Q: What does PBE+D3 give for vacancy-ordered double perovskite Cs2SnI6 (-1% (110) biaxial strain)?
A: The lowest zone-centre optic mode frequency (negative when imaginary) is 17.31 cm⁻¹.

Task: estimate the DFT (PBE) result for cubic InN (-1.5% (001) biaxial strain).
Answer: lowest zone-centre optic mode frequency (negative when imaginary) 434.5 cm⁻¹

Task: estimate the DFT (PBE) result for SiGe in R-3m (+2% biaxial strain in the (10-10) plane).
Answer: lowest zone-centre optic mode frequency (negative when imaginary) 87.64 cm⁻¹

Task: estimate the DFT (PBEsol) result for Ge3Si3N8 in P-6 (+2.4% biaxial strain in the (0001) plane, other dimensions held).
Answer: lowest zone-centre optic mode frequency (negative when imaginary) 137.1 cm⁻¹ and average high-frequency dielectric constant 4.864

Q: What does SevenNet-l3i5 (machine-learned potential) give for trigonal Hf2TiC3 in P-3m1?
A: The lowest zone-centre optic mode frequency (negative when imaginary) is 105.0 cm⁻¹.

Q: What does revPBE+D3(BJ) give for hcp Ag in P63/mmc?
A: The lowest zone-centre optic mode frequency (negative when imaginary) is 76.96 cm⁻¹.

Task: estimate the PET-OMat-S (machine-learned potential) result for monoclinic Ru2GeSi in P21/m.
Answer: lowest zone-centre optic mode frequency (negative when imaginary) 111.1 cm⁻¹

Q: What does DFT-LDA give for tetragonal InLiO in P4/mmm?
A: The lowest zone-centre optic mode frequency (negative when imaginary) is 80.69 cm⁻¹.

Q: What does PET-MAD-S 1.6 (machine-learned potential) give for orthorhombic MgBe2H6 in C222?
A: The lowest zone-centre optic mode frequency (negative when imaginary) is -381.9 cm⁻¹.

Q: What does PET-OMat-S (machine-learned potential) give for rhombohedral Y2Ni2SiTe in R3m?
A: The lowest zone-centre optic mode frequency (negative when imaginary) is 99.12 cm⁻¹.

Q: What does PBE+D3(BJ) give for trigonal InGa3Se4 in P3m1?
A: The lowest zone-centre optic mode frequency (negative when imaginary) is 19.57 cm⁻¹.

Task: estimate the PBE+D3(BJ) result for monoclinic Ga2SeS in P21/m.
Answer: lowest zone-centre optic mode frequency (negative when imaginary) 55.99 cm⁻¹

Q: What does revPBE+D3(BJ) give for tetragonal Cd5Se4Te in I-4m2?
A: The lowest zone-centre optic mode frequency (negative when imaginary) is 20.42 cm⁻¹.

Q: What does DFT (PBEsol) give for tetragonal NbP in I41md (+2.25% (001) biaxial strain)?
A: The lowest zone-centre optic mode frequency (negative when imaginary) is 173.7 cm⁻¹.

Task: estimate the DFT-LDA result for orthorhombic BC2As in Pmm2 (+2% (100) biaxial strain).
Answer: lowest zone-centre optic mode frequency (negative when imaginary) 363.8 cm⁻¹

Task: estimate the DFT-LDA result for cubic BaCaTi2O6 in Fm-3m.
Answer: lowest zone-centre optic mode frequency (negative when imaginary) -145.4 cm⁻¹